Simulation summary

Within GGA-PBEsol, NiAs-type BeSe is found to have an elastic stiffness coefficient c33 of 196.2 GPa, an elastic stiffness coefficient c44 of 15.01 GPa, a Voigt-Reuss-Hill Poisson ratio ν_VRH of 0.353, a longitudinal sound velocity vl (polycrystalline) of 5.209 km/s, an isotropic aggregate VS of 2.484 km/s and a θD from elastic constants of 341.7 K.
Sr2Pd3Ge in R-3m was studied in GGA-PBEsol, where its elastic stiffness coefficient c33 equals 151.4 GPa, its elastic stiffness coefficient c44 equals 13.92 GPa, its Voigt-Reuss-Hill Poisson ratio ν_VRH equals 0.357, its longitudinal sound velocity vl (polycrystalline) equals 3.976 km/s, its isotropic aggregate VS equals 1.877 km/s and its θD from elastic constants equals 232.9 K.